Computed values

- NiAu2Cu in Pmmm: DFT (PBEsol) (remark: doubtful: it relaxed to a cell whose proportions differ from the given one's by over 8%) calculated E_gap 0.0 eV